With r²SCAN, we obtain for an O atom (bonded to 4 Zn; 3.43 Å from the defect) (the lower in shift of 2 such) at an O vacancy (charge +2; the missing O was bonded to 4 Zn; nearest metals Zn at 1.9 Å, Zn at 2.0 Å, Zn at 2.1 Å, Zn at 2.5 Å and Zn at 2.9 Å) in amorphous InZnO_x (In/Zn = 1/5) (remark: not checked against measurements; a learned potential made the glass; without the cell's charged background, about 0.2 eV higher per unit of positive charge; with the core hole its sign may differ) an initial-state O 1s binding energy relative to the average for oxygen in the defect-free film of -0.34 eV and an initial-state chemical shift of the O 1s XPS binding energy from the same atom's defect-free value of 0.22 eV. Calculations on an O atom (bonded to 3 Ga; 3.78 Å from the defect) at interstitial H (charge -1; as H on metal; nearest metals Ga at 1.6 Å, Ga at 2.8 Å, Ga at 2.9 Å, Ga at 3.0 Å and Ga at 3.2 Å) in Ga₂O₃ in the amorphous phase with r²SCAN (remark: not checked against measurements; a learned potential made the glass; usually not the lowest form at this charge; without the cell's charged background, about 0.2 eV higher per unit of positive charge; with the core hole its sign may differ) yield an initial-state O 1s binding energy relative to the average for oxygen in the defect-free film of 0.44 eV and an initial-state chemical shift of the O 1s XPS binding energy from the same atom's defect-free value of 0.01 eV. With r²SCAN, we obtain for an O atom (bonded to 1 In, 1 Ga and 1 Zn; 3.83 Å from the defect) at an O vacancy holding one H (charge -1; as H on metal; the missing O was bonded to 1 In, 1 Ga and 2 Zn; nearest metals Ga at 1.2 Å, Ga at 1.7 Å, Ga at 2.8 Å, Zn at 3.0 Å and In at 3.3 Å) in amorphous InGaZnO4 (cooled at 3 K/ps) (remark: not checked against measurements; a learned potential made the glass; it may ionize in a larger cell; metals trap two of the electrons, and in HSE06 such forms are almost never as stable as charge +1; without the cell's charged background, about 0.2 eV higher per unit of positive charge; with the core hole its sign may differ) an initial-state O 1s binding energy relative to the average for oxygen in the defect-free film of -0.26 eV and an initial-state chemical shift of the O 1s XPS binding energy from the same atom's defect-free value of 0.10 eV. With r²SCAN, we obtain for an O atom (bonded to 1 In, 1 Ga and 1 Zn; 3.37 Å from the defect) at an O vacancy (charge +2; the missing O was bonded to 2 In, 1 Ga and 1 Zn; nearest metals In at 2.4 Å, In at 2.5 Å, Zn at 2.6 Å, Ga at 2.8 Å and Zn at 2.9 Å) in In-Ga-Zn oxide (amorphous, 2:1:3 metal atomic ratio) (remark: not checked against measurements; a learned potential made the glass; without the cell's charged background, about 0.2 eV higher per unit of positive charge; with the core hole its sign may differ) an initial-state O 1s binding energy relative to the average for oxygen in the defect-free film of -0.15 eV and an initial-state chemical shift of the O 1s XPS binding energy from the same atom's defect-free value of 0.17 eV. With r²SCAN, we obtain for an O atom (bonded to 1 In, 1 Ga and 2 Zn; 3.39 Å from the defect) at an O vacancy holding two H (charge +2; as one H on metal and a hydroxyl; the missing O was bonded to 2 In, 1 Ga and 1 Zn; nearest metals Zn at 1.9 Å, In at 2.2 Å, Ga at 2.4 Å, In at 2.6 Å and Zn at 3.2 Å) in In-Ga-Zn oxide (amorphous, 2:1:2 metal atomic ratio) (remark: not checked against measurements; a learned potential made the glass; without the cell's charged background, about 0.2 eV higher per unit of positive charge; with the core hole its sign may differ) an initial-state O 1s binding energy relative to the average for oxygen in the defect-free film of 0.23 eV and an initial-state chemical shift of the O 1s XPS binding energy from the same atom's defect-free value of 0.17 eV. Calculations on an O atom (bonded to 3 In and 1 Zn; 3.16 Å from the defect) at an O vacancy (charge 0; the missing O was bonded to 1 In and 3 Zn; nearest metals In at 1.5 Å, Zn at 1.5 Å, Zn at 2.4 Å, Zn at 2.9 Å and In at 3.5 Å) in In-Ga-Zn oxide (amorphous, 5:1:6 metal atomic ratio) with r²SCAN (remark: not checked against measurements; a learned potential made the glass; it may ionize in a larger cell; with the core hole its sign may differ) yield an initial-state O 1s binding energy relative to the average for oxygen in the defect-free film of 0.38 eV and an initial-state chemical shift of the O 1s XPS binding energy from the same atom's defect-free value of -0.03 eV. With r²SCAN, we obtain for an O atom (bonded to 2 In and 1 Zn; 2.53 Å from the defect) at an O vacancy holding two H (charge 0; as two H on metals; the missing O was bonded to 3 In and 1 Zn; nearest metals Zn at 1.9 Å, In at 2.1 Å, In at 2.2 Å, In at 2.7 Å and Zn at 3.2 Å) in amorphous In-Zn oxide (In:Zn = 1:1) (remark: not checked against measurements; a learned potential made the glass; with the core hole its sign may differ) an initial-state O 1s binding energy relative to the average for oxygen in the defect-free film of -0.60 eV and an initial-state chemical shift of the O 1s XPS binding energy from the same atom's defect-free value of -0.06 eV. Calculations on an O atom (bonded to 4 In; 3.37 Å from the defect) at an O vacancy (charge 0; the missing O was bonded to 4 In; nearest metals In at 1.6 Å, In at 1.8 Å, In at 2.4 Å, In at 2.5 Å and In at 3.7 Å) in In₂O₃ in the amorphous phase with r²SCAN (remark: not checked against measurements; a learned potential made the glass; with the core hole its sign may differ) yield an initial-state O 1s binding energy relative to the average for oxygen in the defect-free film of -0.09 eV and an initial-state chemical shift of the O 1s XPS binding energy from the same atom's defect-free value of -0.11 eV. With r²SCAN, we obtain for an O atom (bonded to 1 Ga and 2 Zn; 3.00 Å from the defect) at an O vacancy (charge 0; the missing O was bonded to 2 Ga and 1 Zn; nearest metals Ga at 1.5 Å, Ga at 1.6 Å, Zn at 2.0 Å, Zn at 2.7 Å and Zn at 3.6 Å) in amorphous GaZnO_x (Ga/Zn = 1/2) (remark: not checked against measurements; a learned potential made the glass; with the core hole its sign may differ) an initial-state O 1s binding energy relative to the average for oxygen in the defect-free film of 0.18 eV and an initial-state chemical shift of the O 1s XPS binding energy from the same atom's defect-free value of 0.25 eV. Calculations on an O atom (bonded to 1 In, 1 Ga and 2 Zn; 3.48 Å from the defect) at interstitial H (charge -1; as a hydroxyl; nearest metals In at 2.3 Å, Zn at 2.5 Å, In at 2.6 Å, Zn at 2.8 Å and In at 2.9 Å) in amorphous In-Ga-Zn oxide (In:Ga:Zn = 4:2:3) with r²SCAN (remark: not checked against measurements; a learned potential made the glass; metals trap two of the electrons, and in HSE06 such forms are almost never as stable as charge +1; includes a lasting rearrangement of the glass; without the cell's charged background, about 0.2 eV higher per unit of positive charge; with the core hole its sign may differ) yield an initial-state O 1s binding energy relative to the average for oxygen in the defect-free film of 0.37 eV and an initial-state chemical shift of the O 1s XPS binding energy from the same atom's defect-free value of 0.31 eV. With r²SCAN, we obtain for an O atom (bonded to 1 In and 2 Ga; 3.38 Å from the defect) at interstitial H (charge -1; as H on metal; nearest metals Ga at 1.6 Å, Ga at 2.2 Å, Ga at 3.2 Å, Ga at 3.3 Å and In at 3.4 Å) in In-Ga-Zn oxide (amorphous, 1:4:1 metal atomic ratio) (remark: not checked against measurements; a learned potential made the glass; usually not the lowest form at this charge; includes a lasting rearrangement of the glass; without the cell's charged background, about 0.2 eV higher per unit of positive charge; with the core hole its sign may differ) an initial-state O 1s binding energy relative to the average for oxygen in the defect-free film of 0.04 eV and an initial-state chemical shift of the O 1s XPS binding energy from the same atom's defect-free value of 0.17 eV. Calculations on an O atom (bonded to 3 In and 1 Zn; 3.23 Å from the defect) at an O vacancy holding one H (charge +1; as H on metal; the missing O was bonded to 1 In and 2 Ga; nearest metals In at 1.9 Å, Ga at 2.4 Å, Ga at 2.7 Å, Zn at 3.2 Å and Zn at 3.3 Å) in In-Ga-Zn oxide (amorphous, 2:1:1 metal atomic ratio) with r²SCAN (remark: not checked against measurements; a learned potential made the glass; without the cell's charged background, about 0.2 eV higher per unit of positive charge; with the core hole its sign may differ) yield an initial-state O 1s binding energy relative to the average for oxygen in the defect-free film of 0.32 eV and an initial-state chemical shift of the O 1s XPS binding energy from the same atom's defect-free value of -0.19 eV. With r²SCAN, we obtain for an O atom (bonded to 1 In, 1 Ga and 2 Zn; 3.59 Å from the defect) at interstitial H (charge -1; as H on metal; nearest metals In at 1.8 Å, In at 2.5 Å, In at 2.9 Å, Zn at 3.3 Å and Zn at 3.5 Å) in In-Ga-Zn oxide (amorphous, 4:1:1 metal atomic ratio) (remark: not checked against measurements; a learned potential made the glass; usually not the lowest form at this charge; includes a lasting rearrangement of the glass; without the cell's charged background, about 0.2 eV higher per unit of positive charge; with the core hole its sign may differ) an initial-state O 1s binding energy relative to the average for oxygen in the defect-free film of -0.47 eV and an initial-state chemical shift of the O 1s XPS binding energy from the same atom's defect-free value of -0.35 eV. With r²SCAN, we obtain for an O atom (bonded to 2 Ga and 1 Zn; 3.28 Å from the defect) at an O vacancy (charge +2; the missing O was bonded to 2 Ga and 1 Zn; nearest metals Zn at 2.7 Å, Ga at 2.7 Å, Ga at 3.1 Å, Zn at 3.7 Å and Ga at 3.8 Å) in amorphous GaZnO_x (Ga/Zn = 1/1) (remark: not checked against measurements; a learned potential made the glass; without the cell's charged background, about 0.2 eV higher per unit of positive charge; with the core hole its sign may differ) an initial-state O 1s binding energy relative to the average for oxygen in the defect-free film of 0.50 eV and an initial-state chemical shift of the O 1s XPS binding energy from the same atom's defect-free value of 0.12 eV. Calculations on an O atom (bonded to 4 In; 3.80 Å from the defect) at interstitial H (charge +1; as a hydroxyl; nearest metals In at 2.5 Å, In at 2.7 Å, In at 2.7 Å, In at 2.9 Å and In at 3.0 Å) in amorphous In-Ga oxide (In:Ga = 3:1) with r²SCAN (remark: not checked against measurements; a learned potential made the glass; includes a lasting rearrangement of the glass; without the cell's charged background, about 0.2 eV higher per unit of positive charge; with the core hole its sign may differ) yield an initial-state O 1s binding energy relative to the average for oxygen in the defect-free film of 0.31 eV and an initial-state chemical shift of the O 1s XPS binding energy from the same atom's defect-free value of -0.20 eV. With r²SCAN, we obtain for an O atom (bonded to 1 In, 2 Ga and 1 Zn; 3.53 Å from the defect) at interstitial H (charge -1; as a hydroxyl; nearest metals Ga at 2.5 Å, Ga at 2.6 Å, Ga at 2.9 Å, Ga at 3.0 Å and Zn at 3.2 Å) in In-Ga-Zn oxide (amorphous, 1:2:1 metal atomic ratio) (remark: not checked against measurements; a learned potential made the glass; metals trap two of the electrons, and in HSE06 such forms are almost never as stable as charge +1; without the cell's charged background, about 0.2 eV higher per unit of positive charge; with the core hole its sign may differ) an initial-state O 1s binding energy relative to the average for oxygen in the defect-free film of 0.20 eV and an initial-state chemical shift of the O 1s XPS binding energy from the same atom's defect-free value of 0.05 eV. With r²SCAN, we obtain for an O atom (bonded to 3 In and 1 Zn; 3.73 Å from the defect) at interstitial H (charge +1; as a hydroxyl; nearest metals Zn at 2.2 Å, In at 2.5 Å, In at 2.6 Å, In at 2.7 Å and In at 2.9 Å) in In-Ga-Zn oxide (amorphous, 10:1:1 metal atomic ratio) (remark: not checked against measurements; a learned potential made the glass; without the cell's charged background, about 0.2 eV higher per unit of positive charge; with the core hole its sign may differ) an initial-state O 1s binding energy relative to the average for oxygen in the defect-free film of 0.34 eV and an initial-state chemical shift of the O 1s XPS binding energy from the same atom's defect-free value of 0.14 eV. With r²SCAN, we obtain for an O atom (bonded to 4 Zn; 3.08 Å from the defect) at interstitial H (charge -1; as H on metal; nearest metals Zn at 1.6 Å, Zn at 1.9 Å, In at 2.9 Å, Zn at 3.0 Å and Zn at 3.0 Å) in amorphous InZnO_x (In/Zn = 1/3) (remark: not checked against measurements; a learned potential made the glass; usually not the lowest form at this charge; without the cell's charged background, about 0.2 eV higher per unit of positive charge; with the core hole its sign may differ) an initial-state O 1s binding energy relative to the average for oxygen in the defect-free film of 0.21 eV and an initial-state chemical shift of the O 1s XPS binding energy from the same atom's defect-free value of 0.03 eV. With r²SCAN, we obtain for an O atom (bonded to 1 In, 2 Ga and 1 Zn; to 1 In and 2 Ga without the defect; 3.71 Å from the defect) at interstitial H (charge -1; as a hydroxyl; nearest metals In at 2.5 Å, In at 2.7 Å, Ga at 2.8 Å, In at 2.8 Å and In at 2.9 Å) in In-Ga-Zn oxide (amorphous, 2:2:1 metal atomic ratio) (remark: not checked against measurements; a learned potential made the glass; metals trap two of the electrons, and in HSE06 such forms are almost never as stable as charge +1; without the cell's charged background, about 0.2 eV higher per unit of positive charge; with the core hole its sign may differ) an initial-state O 1s binding energy relative to the average for oxygen in the defect-free film of -0.04 eV and an initial-state chemical shift of the O 1s XPS binding energy from the same atom's defect-free value of -0.26 eV. With r²SCAN, we obtain for an O atom (bonded to 2 In and 2 Zn; to 2 In and 1 Zn without the defect; 3.97 Å from the defect) at an O vacancy holding two H (charge +2; as one H on metal and a hydroxyl; the missing O was bonded to 2 Ga and 1 Zn; nearest metals Ga at 1.8 Å, Zn at 1.9 Å, Ga at 2.0 Å, Ga at 3.2 Å and Ga at 3.4 Å) in amorphous In-Ga-Zn oxide (In:Ga:Zn = 1:1:4) (remark: not checked against measurements; a learned potential made the glass; without the cell's charged background, about 0.2 eV higher per unit of positive charge; with the core hole its sign may differ) an initial-state O 1s binding energy relative to the average for oxygen in the defect-free film of 0.32 eV and an initial-state chemical shift of the O 1s XPS binding energy from the same atom's defect-free value of -0.01 eV. With r²SCAN, we obtain for an O atom (bonded to 1 In and 2 Ga; 3.21 Å from the defect) at an O vacancy holding one H (charge +1; as H on metal; the missing O was bonded to 3 In; nearest metals In at 2.0 Å, In at 2.1 Å, In at 2.5 Å, Ga at 3.2 Å and In at 3.5 Å) in amorphous InGaO_x (In/Ga = 1/1) (remark: not checked against measurements; a learned potential made the glass; without the cell's charged background, about 0.2 eV higher per unit of positive charge; with the core hole its sign may differ) an initial-state O 1s binding energy relative to the average for oxygen in the defect-free film of 0.83 eV and an initial-state chemical shift of the O 1s XPS binding energy from the same atom's defect-free value of 0.29 eV. With r²SCAN, we obtain for an O atom (neighbours Zn at 1.93 Å (which has 4 O), Zn at 2.01 Å (4 O), Zn at 2.03 Å (4 O), In at 2.11 Å (5 O)) in In-Ga-Zn oxide (amorphous, 1:1:2 metal atomic ratio) (pristine, quenched model 2) (remark: not checked against measurements; a learned potential made the glass) an initial-state O 1s binding energy relative to the average for oxygen in the defect-free film of 0.38 eV. With r²SCAN, we obtain for an O atom (bonded to 1 In and 2 Ga; 2.93 Å from the defect) at interstitial H (charge +1; as a hydroxyl; nearest metals Ga at 2.4 Å, Zn at 2.5 Å, Ga at 2.9 Å, In at 3.0 Å and In at 3.0 Å) in In-Ga-Zn oxide (amorphous, 1:3:2 metal atomic ratio) (remark: not checked against measurements; a learned potential made the glass; without the cell's charged background, about 0.2 eV higher per unit of positive charge; with the core hole its sign may differ) an initial-state O 1s binding energy relative to the average for oxygen in the defect-free film of 0.34 eV and an initial-state chemical shift of the O 1s XPS binding energy from the same atom's defect-free value of 0.16 eV.